Simulation summary

Compound  System  Functional  Remark  Result
H/Ge(100)-(2×1) with H-Ge-Ge-H dimers  etch step (*Ge)2(*GeH)Ge• + COF2(g) → (*Ge)2(*GeH)GeF + COF(g) (the dangling bond taking F from COF2), simulation box with 1.28 nm² in-plane area  HSE06-D3(BJ)//r2SCAN+rVV10 with a ωB97M-V cluster correction  not checked against measurements  adsorption energy E_ads before reaction (negative = exothermic) -0.22 eV; ΣE(isolated products) − ΣE(isolated reactants) 0.51 eV; ΔE (separated reactants → adsorbed products) 0.23 eV; energy required to desorb the volatile reaction product 0.28 eV
clean Si(001)-2×1  reaction SnH4(g) → SnH3* + H* (dissociative adsorption) at the two atoms of one dimer (bare Si and bare Si), 2.36 nm² cell  RPBE//r2SCAN+rVV10  not checked against measurements  E_ads before reaction (negative = bound) -0.08 eV